DFT results

Q: What does r2SCAN+rVV10 give for C$_4$H$_2$O$_4$Pb (P2$_1$/c, monoclinic)?
A: The energy above hull is 207 meV/atom, the cohesive energy is 5.33 eV/atom, the density is 4.18 g/cm³ and the formation energy with spin-orbit coupling is -0.750 eV/atom.

Task: estimate the r2SCAN+rVV10 result for AgTaNbS$_4$ (P3m1, trigonal).
Answer: interband ε2 (3 eV) 10 and interband ε2 (5 eV) 9.6

Q: What does r2SCAN give for Ba3Mg20In14 (Pm-3m)?
A: The calculated band gap is 0.00 eV.

Task: estimate the r2SCAN result for TiMo$_3$Ga$_2$C$_2$ (P3m1, trigonal).
Answer: states at the Fermi level per eV per atom of its element (Ti 3d) 0.49, states at the Fermi level per eV per atom of its element (Mo 4d) 0.73, states at the Fermi level per eV per atom of its element (Ga 4s) 0.064, states at the Fermi level per eV per atom of its element (Ga 4p) 0.15 and states at the Fermi level per eV per atom of its element (C 2p) 0.097

Task: estimate the HSE06 result for KErMo2O8 (Pbcn) (remark: 4f levels left out).
Answer: calculated band gap 4.98 eV

Q: What does r2SCAN give for Y8As4PS3 (R-3m)?
A: The resistivity times mean free path along worst axis is 20.2 ×10⁻¹⁶ Ω m².

Task: estimate the r2SCAN result for LaMgRh$_4$ (F$\bar{4}$3m, cubic).
Answer: interband ε2 (3 eV) 11 and interband ε2 (5 eV) 9.3

Q: What does r2SCAN+rVV10 shifted to the HSE06 gap give for CsAgUS$_3$ (Cmcm, orthorhombic)?
A: The refractive index at long wavelengths is 2.28, the electronic permittivity is 5.21, the refractive index at 589 nm is 2.46, the birefringence at long wavelengths is 0.285, the birefringence at 589 nm is 0.462 and the onset of direct absorption at 1 per μm is 2.46 eV.

Task: estimate the r2SCAN+rVV10 result for Sr2Te2S5 (P-1).
Answer: distance to the next valence band 0.84 eV

Task: estimate the r2SCAN+U result for Sr$_3$Fe$_2$PtO$_9$ (P$\bar{3}$m1, trigonal).
Answer: interband ε2 (3 eV) 4.6 and interband ε2 (5 eV) 2.1

Task: estimate the r2SCAN+rVV10 result for K$_2$Pb$_2$Se$_2$S (C2/m, monoclinic).
Answer: electron mass (at 4° from c) 0.20 m_e, electron mass (at 4° from the normal to the bc plane) 0.87 m_e and electron mass (along b) 1.2 m_e

Task: estimate the r2SCAN result for CaTi(SO$_4$)$_3$ (R3c, rhombohedral).
Answer: formation energy -2.06 eV/atom

Q: What does r2SCAN give for HfZr$_2$Ni$_4$P$_4$ (Pm, monoclinic)?
A: The plasma frequency is 1.24 eV, the rms Fermi velocity is 1.99 ×10⁵ m/s, the resistivity times mean free path is 71.6 ×10⁻¹⁶ Ω m², the lowest plasma frequency is 1.08 eV, the highest plasma frequency is 1.38 eV and the resistivity times mean free path along best axis is 64.3 ×10⁻¹⁶ Ω m².

Q: What does r2SCAN give for La$_2$Ga$_3$Ge (Fmmm, orthorhombic)?
A: The formation energy is -0.85 eV/atom.

Task: estimate the r2SCAN shifted to the HSE06 gap result for GdPuO$_4$ (I4$_1$/amd, tetragonal).
Answer: refractive index at long wavelengths 2.53, electronic permittivity 6.39, refractive index at 589 nm 3.08, birefringence at long wavelengths 0.106, birefringence at 589 nm 0.572 and onset of direct absorption at 1 per μm 2.02 eV

Task: estimate the r2SCAN+rVV10 result for SrHgGeSe$_4$ (Ama2, orthorhombic).
Answer: mean Bader charge (Sr) 1.55 e, mean Bader charge (Hg) 0.45 e, mean Bader charge (Ge) 1.04 e and mean Bader charge (Se) -0.76 e

Q: What does r2SCAN give for MoMnAs$_2$ (Pmn2$_1$, orthorhombic)?
A: The resistivity times mean free path along worst axis is 59.6 ×10⁻¹⁶ Ω m² and the spin polarisation of current is -20 %.

Q: What does r2SCAN give for ZnBeS$_2$ (Pna2$_1$, orthorhombic)?
A: The distance to the next valence band is 0.00 eV.

Q: What does r2SCAN + spin-orbit coupling give for CuCr$_4$S$_8$ (F$\bar{4}$3m, cubic)?
A: The orbital moments (spins along a, Cu) is 0.020 μB and the orbital moments (spins along a, Cr) is -0.020 μB.

Task: estimate the r2SCAN+rVV10 result for La$_3$ScS$_6$ (R$\bar{3}$, rhombohedral).
Answer: electron density of states mass 6.5 m_e, effective density of conduction states at 300 K 4.1e+20 per cm³, distance to the next conduction band 0.00 eV, hole mass 3.3 m_e, hole density of states mass 9.7 m_e and effective density of valence states at 300 K 7.6e+20 per cm³

Q: What does r2SCAN+rVV10 give for Ag2InSe3 (Cc)?
A: The shear modulus is 7.8 GPa, the Young's modulus is 22.4 GPa, the Poisson ratio is 0.43, the density is 5.86 g/cm³, the hydrostatic bulk modulus is 55.6 GPa and the universal anisotropy index is 3.0.

Task: estimate the r2SCAN+U+rVV10 result for Na$_5$FeCl$_8$ (Cmmm, orthorhombic).
Answer: mean spins with what they induce (Fe) 5 μB

Task: estimate the r2SCAN result for Ni3SnTe5 (P2/m).
Answer: mean Bader charge (Ni) 0.02 e, mean Bader charge (Sn) 0.51 e and mean Bader charge (Te) -0.11 e

Q: What does r2SCAN+U give for MnPtHfO$_6$ (P4$_2$nm, tetragonal)?
A: The magnetic moment is 0.00 μB/atom.

Q: What does r2SCAN give for RuRhPt$_2$ (Cm, monoclinic)?
A: The reflectance (450 nm) is 76 %, the reflectance (550 nm) is 79 %, the reflectance (633 nm) is 81 % and the reflectance (650 nm) is 81 %.

Q: What does r2SCAN+rVV10 give for RbNaIn$_2$I$_8$ (P$\bar{3}$, trigonal)?
A: The mean Bader charge (Rb) is 0.89 e, the mean Bader charge (Na) is 0.86 e, the mean Bader charge (In) is 1.15 e and the mean Bader charge (I) is -0.51 e.

Task: estimate the r2SCAN result for Zr$_8$Ga$_4$CN$_3$ (P$\bar{3}$m1, trigonal).
Answer: states at the Fermi level 0.33 per eV per atom

Q: What does r2SCAN+U give for CoMo$_2$Sb$_2$O$_{10}$ (C2/c, monoclinic)?
A: The field gradient Vzz (Co) is 8.83 ×10²¹ V/m², the field gradient's asymmetry (Co) is 0.70, the quadrupole coupling size (Co) is 89.7 MHz, the highest NQR line (Co) is 18.2 MHz, the field gradient Vzz (Mo) is 8.87 ×10²¹ V/m² and the field gradient's asymmetry (Mo) is 0.76.

Task: estimate the r2SCAN+rVV10 result for Cu$_2$MgTe$_3$ (P2$_1$/m, monoclinic).
Answer: electrons per atom (filled shells, Cu 3d) 9.8, band centre from the Fermi level (filled shells, Cu 3d) -2.70 eV, electrons per atom (filled shells, Te 5s) 1.9, band centre from the Fermi level (filled shells, Te 5s) -11.25 eV, electrons per atom (filled shells, Te 5p) 4.6 and band centre from the Fermi level (filled shells, Te 5p) -2.86 eV

Q: What does r2SCAN give for B2Co2Pr (No. 139)?
A: The volume is 12.9 Å³/atom.

Task: estimate the r2SCAN result for Pd$_2$In (C2/m, monoclinic).
Answer: mean interband ε2 from 800 to 2500 nm 27

Q: What does HSE06 give for Zr$_2$Ni$_2$As$_3$ (C2/m, monoclinic)?
A: The calculated band gap is 0.00 eV.